Simulation summary

Co2Pt3Cu [P4/mmm] by r2SCAN => optical reflectivity R at 450 nm 63 %, optical reflectivity R at 550 nm 66 %, optical reflectivity R at 633 nm 66 %, optical reflectivity R at 650 nm 67 %
Sn3As4 [C2/m] by r2SCAN+rVV10 => optical reflectivity R at 450 nm 55 %, optical reflectivity R at 550 nm 53 %, optical reflectivity R at 633 nm 57 %, optical reflectivity R at 650 nm 56 %
Sr2PtIrN2 [Pmmm] by r2SCAN => optical reflectivity R at 450 nm 33 %, optical reflectivity R at 550 nm 36 %, optical reflectivity R at 633 nm 51 %, optical reflectivity R at 650 nm 52 %
La2RuCuZn [P21/m] by r2SCAN => optical reflectivity R at 450 nm 55 %, optical reflectivity R at 550 nm 59 %, optical reflectivity R at 633 nm 60 %, optical reflectivity R at 650 nm 59 %
Cu2HgSnTe2S2 [Fmm2] by r2SCAN+rVV10 => optical reflectivity R at 450 nm 30 %, optical reflectivity R at 550 nm 31 %, optical reflectivity R at 633 nm 31 %, optical reflectivity R at 650 nm 30 %
YHf5N6 [C2/m] by r2SCAN => optical reflectivity R at 450 nm 80 %, optical reflectivity R at 550 nm 93 %, optical reflectivity R at 633 nm 95 %, optical reflectivity R at 650 nm 95 %
Y8Pt3PTe4 [R-3m] by r2SCAN+rVV10 => optical reflectivity R at 450 nm 37 %, optical reflectivity R at 550 nm 27 %, optical reflectivity R at 633 nm 20 %, optical reflectivity R at 650 nm 19 %
MnNi2AgN [P4/mmm] by r2SCAN => optical reflectivity R at 450 nm 42 %, optical reflectivity R at 550 nm 46 %, optical reflectivity R at 633 nm 55 %, optical reflectivity R at 650 nm 54 %
Co2N [Cmmm] by r2SCAN => optical reflectivity R at 450 nm 57 %, optical reflectivity R at 550 nm 59 %, optical reflectivity R at 633 nm 61 %, optical reflectivity R at 650 nm 60 %
Zr2AgIn [I4/mmm] by r2SCAN => optical reflectivity R at 450 nm 48 %, optical reflectivity R at 550 nm 45 %, optical reflectivity R at 633 nm 46 %, optical reflectivity R at 650 nm 47 %
LaNiAl3 [I4mm] by r2SCAN => optical reflectivity R at 450 nm 53 %, optical reflectivity R at 550 nm 51 %, optical reflectivity R at 633 nm 55 %, optical reflectivity R at 650 nm 55 %
Sc2InIrO8 [Cmmm] by r2SCAN => optical reflectivity R at 450 nm 25 %, optical reflectivity R at 550 nm 38 %, optical reflectivity R at 633 nm 38 %, optical reflectivity R at 650 nm 37 %
FeCo6 [R-3m] by r2SCAN => optical reflectivity R at 450 nm 54 %, optical reflectivity R at 550 nm 49 %, optical reflectivity R at 633 nm 48 %, optical reflectivity R at 650 nm 50 %
ordered Ba0.5Sr0.5Mg [P4/mmm] by r2SCAN => optical reflectivity R at 450 nm 56 %, optical reflectivity R at 550 nm 57 %, optical reflectivity R at 633 nm 50 %, optical reflectivity R at 650 nm 49 %
CaNi4Ag [F-43m] by r2SCAN => optical reflectivity R at 450 nm 59 %, optical reflectivity R at 550 nm 59 %, optical reflectivity R at 633 nm 59 %, optical reflectivity R at 650 nm 59 %
Y2Pt3CuSi4 [P-4m2] by r2SCAN => optical reflectivity R at 450 nm 38 %, optical reflectivity R at 550 nm 40 %, optical reflectivity R at 633 nm 53 %, optical reflectivity R at 650 nm 55 %
NiPdP [P-62m] by r2SCAN => optical reflectivity R at 450 nm 47 %, optical reflectivity R at 550 nm 46 %, optical reflectivity R at 633 nm 52 %, optical reflectivity R at 650 nm 52 %
AgAu5Al2 [Immm] by r2SCAN => optical reflectivity R at 450 nm 63 %, optical reflectivity R at 550 nm 70 %, optical reflectivity R at 633 nm 75 %, optical reflectivity R at 650 nm 76 %
Fe2RuGe [Pmmm] by r2SCAN => optical reflectivity R at 450 nm 56 %, optical reflectivity R at 550 nm 55 %, optical reflectivity R at 633 nm 56 %, optical reflectivity R at 650 nm 56 %
V5CrGa2 [I4/mmm] by r2SCAN => optical reflectivity R at 450 nm 58 %, optical reflectivity R at 550 nm 58 %, optical reflectivity R at 633 nm 58 %, optical reflectivity R at 650 nm 58 %
Pd4Cu3 [R-3m] by r2SCAN => optical reflectivity R at 450 nm 55 %, optical reflectivity R at 550 nm 61 %, optical reflectivity R at 633 nm 65 %, optical reflectivity R at 650 nm 66 %
Nb6GaC4 [Cmcm] by r2SCAN => optical reflectivity R at 450 nm 48 %, optical reflectivity R at 550 nm 52 %, optical reflectivity R at 633 nm 52 %, optical reflectivity R at 650 nm 52 %
CsC6 [P63/mmc] by r2SCAN => optical reflectivity R at 450 nm 5 %, optical reflectivity R at 550 nm 56 %, optical reflectivity R at 633 nm 60 %, optical reflectivity R at 650 nm 60 %
La2SnN [Cccm] by r2SCAN+rVV10 => optical reflectivity R at 450 nm 33 %, optical reflectivity R at 550 nm 37 %, optical reflectivity R at 633 nm 38 %, optical reflectivity R at 650 nm 38 %